DFT results

| Crystal | Space group | System | Method | Remark | Ionisation energy [eV] |
|---|---|---|---|---|---|
| Mo2S3Se | Pmc2_1 | 2D sheet, 4 monolayers | rVV10 | doubtful | 5.86 |
| SnSSe | C2/m | 2D sheet, layer count 1 | mTASK | - | 6.52 |
| RbLiHgF6 | P312 | (11-20) surface, 10.8 Å film | HSE12s+SOC | - | 8.96 |
| MoSSe | R3m | 2D sheet, layer count 1 | r2SCAN+D3(BJ) | doubtful | 6.22 |
| HgGaTeI | P3m1 | 2D sheet, 3 monolayers | r2SCAN+rVV10 | doubtful | 4.29 |
| Hf3S5Te | P31m | 2D sheet, 4 monolayers | HSE06+D3 | doubtful | 6.28 |
| KCaSbI6 (11-20) surface | P312 | 15.7 Å slab | r2SCAN | - | 6.42 |
| Ga2BAs2Sb (100) surface | Imm2 | 9.7 Å slab | HSE06 | - | 5.45 |